{"formula": "ScHf2Ti3N6", "sg": "C2/m", "xc": "r²SCAN", "E_f [eV atom⁻¹]": -1.96}
{"formula": "rhombohedral Sc4Ag2InAl", "sg": "R-3m", "xc": "r²SCAN", "E_f [eV atom⁻¹]": -0.40}
{"formula": "rhombohedral CaHf4S8", "sg": "R-3m", "xc": "r²SCAN", "E_f [eV atom⁻¹]": -1.90}
{"formula": "tetragonal ZrPt9Sb2", "sg": "P4/mmm", "xc": "r²SCAN", "E_f [eV atom⁻¹]": -0.45}